Calculated properties

With r2SCAN, we obtain for CaMg5Cu2 in Immm a C44 of 15.6 GPa, a C55 of 34.6 GPa and a C66 of 35.8 GPa.
Calculations on BaMg2Ga4 in Immm with r2SCAN yield a C44 of 3.7 GPa, a C55 of 18.1 GPa and a C66 of 21.8 GPa.
With r2SCAN, we obtain for RuO2F in Pnna a C11 of 211 GPa, a C12 of 24.1 GPa, a C13 of 71.4 GPa, a C22 of 42.2 GPa, a C23 of 27.1 GPa and a C33 of 109 GPa.
Calculations on HfZr4C4 in I4/m with r2SCAN yield a C16 of 3.9 GPa.
Calculations on YIr2In7 in I4/mmm with r2SCAN yield a C11 of 147 GPa, a C12 of 50.8 GPa, a C13 of 67.0 GPa, a C33 of 130 GPa, a C44 of 38.9 GPa and a C66 of 38.8 GPa.
Calculations on Ba2FeAs2O6 in C2/m with r2SCAN+U yield a C11 of 141 GPa, a C12 of 42.5 GPa, a C13 of 8.6 GPa, a C22 of 104 GPa, a C23 of 7.3 GPa and a C33 of 50.2 GPa.
With r2SCAN, we obtain for La2SnO5 in Pnma a C44 of 77.3 GPa, a C55 of 55.4 GPa and a C66 of 54.6 GPa.
With r2SCAN, we obtain for Nb4AuSnC2 in P-6m2 a C11 of 300 GPa, a C12 of 116 GPa, a C13 of 144 GPa, a C33 of 299 GPa and a C44 of 89.4 GPa.
Calculations on Mg6Pd5Pt in Cmmm with r2SCAN (remark: elastically unstable) yield a C44 of 60.6 GPa, a C55 of 60.7 GPa and a C66 of -4.3 GPa.
With r2SCAN+U, we obtain for BiWO4 in Cmcm a C11 of 455 GPa, a C12 of 78.1 GPa, a C13 of 106 GPa, a C22 of 188 GPa, a C23 of 62.6 GPa and a C33 of 213 GPa.
Calculations on VO2Te in C2/m with r2SCAN+U+rVV10 yield a C11 of 273 GPa, a C12 of 124 GPa, a C13 of 1.0 GPa, a C22 of 203 GPa, a C23 of 7.7 GPa and a C33 of 39.2 GPa.
With r2SCAN, we obtain for CaPtAuAl5 in Imm2 a C11 of 154 GPa, a C12 of 64.0 GPa, a C13 of 46.6 GPa, a C22 of 174 GPa, a C23 of 71.2 GPa and a C33 of 173 GPa.
Calculations on Sr13Ir2 in P-1 with r2SCAN yield a C45 of 0.9 GPa, a C46 of -1.2 GPa and a C56 of 0.9 GPa.
Calculations on Cs2NaMnF6 in C2/m with r2SCAN+U yield a C44 of 15.0 GPa, a C55 of 18.5 GPa, a C66 of 18.3 GPa, a C15 of 0.8 GPa, a C25 of -3.1 GPa and a C35 of -0.7 GPa.
With r2SCAN, we obtain for bismuth indate in Pna21 a C11 of 200 GPa, a C12 of 97.9 GPa, a C13 of 90.9 GPa, a C22 of 187 GPa, a C23 of 65.6 GPa and a C33 of 111 GPa.
With r2SCAN+U, we obtain for La5CoRe3O16 in P-1 a C11 of 234 GPa, a C12 of 118 GPa, a C13 of 120 GPa, a C22 of 234 GPa, a C23 of 123 GPa and a C33 of 192 GPa.
With r2SCAN+U, we obtain for Rb8Fe2O7 in P21/c a C46 of -2.6 GPa.
Calculations on Zr7Pt3 in P63mc with r2SCAN yield a C11 of 163 GPa, a C12 of 93.0 GPa, a C13 of 92.1 GPa, a C33 of 148 GPa and a C44 of 36.7 GPa.
With r2SCAN, we obtain for LiLa(CN2)2 in P21/m a C11 of 117 GPa, a C12 of 62.7 GPa, a C13 of 46.2 GPa, a C22 of 127 GPa, a C23 of 55.5 GPa and a C33 of 172 GPa.
Calculations on SnTe3 in P4/mmm with r2SCAN+rVV10 yield a C11 of 72.1 GPa, a C12 of 60.9 GPa, a C13 of 19.0 GPa, a C33 of 110 GPa, a C44 of 2.6 GPa and a C66 of 49.9 GPa.
Calculations on TiW3 in Fm-3m with r2SCAN yield a C11 of 398 GPa, a C12 of 195 GPa and a C44 of 82.1 GPa.
Calculations on Y2Au2Bi in P4/mbm with r2SCAN+rVV10 yield a C11 of 117 GPa, a C12 of 77.0 GPa, a C13 of 74.6 GPa, a C33 of 113 GPa, a C44 of 31.8 GPa and a C66 of 36.8 GPa.
Calculations on Cs2BeCl4 in Pnma with r2SCAN+rVV10 yield a C11 of 30.1 GPa, a C12 of 11.8 GPa, a C13 of 12.1 GPa, a C22 of 33.8 GPa, a C23 of 9.9 GPa and a C33 of 31.1 GPa.
Calculations on TiTa2O6 in C2/m with r2SCAN+U yield a C11 of 417 GPa, a C12 of 109 GPa, a C13 of 185 GPa, a C22 of 484 GPa, a C23 of 127 GPa and a C33 of 398 GPa.